Calculated properties

Formula  Case  Method  Remark  Result
bare Ru(0001) surface  surface Ru atom (bonded to 9 Ru, and to Br of the adsorbate; level with the adsorbate-free surface's top heavy atom; one of 9 alike) beside reacted SiBr4 (split into BrSi (on Ru) and 3 × Br (on Ru)), at a coverage of 0.99/nm²  r²SCAN on r²SCAN+rVV10 geometries  other products may be lower  Ru Bader charge (ground state) 0.06 e; Bader charge of Ru with the core hole (hole charge included) -0.23 e; max–min spread in initial-state Ru 3d5/2 chemical shifts among like atoms 0.14 eV
bare RuAl(110)  surface Ru atom (bonded to 6 Al and 4 Ru, and to O and C of the adsorbate; 0.1 Å above the adsorbate-free surface's top heavy atom; one of 4 alike) beside intact adsorbed Cr(CO)6, coverage 1.00 per nm²  r²SCAN on r²SCAN+rVV10 geometries  at best metastable, as a reacted form is lower  Ru Bader charge (ground state) -1.41 e; Bader charge of Ru with the core hole (hole charge included) -1.30 e